DFT results

Compound, Space group, Theory, ħω_p [eV], Fermi velocity v_F (rms) [×10⁵ m/s], Product of resistivity and mean free path [×10⁻¹⁶ Ω m²], min. plasma freq. [eV], Largest principal value of ω_p [eV], ρλ along the most favorable axis [×10⁻¹⁶ Ω m²]
Li₄MnAlO₆, "C2, monoclinic", r2SCAN+U, 0.92, 0.83, 53.3, 0.76, 1.07, 43.0